DFT results

Calculations on Na<sub>3</sub>YBi<sub>2</sub>S<sub>6</sub> in C2/m with r2SCAN yield a hole eff. mass (2° from a) of 0.39 m_0, a hole mass along the b-axis of 0.81 m_0 and a hole effective mass m<sub>h</sub>* at 2° from the (001) normal of 2.1 m_0.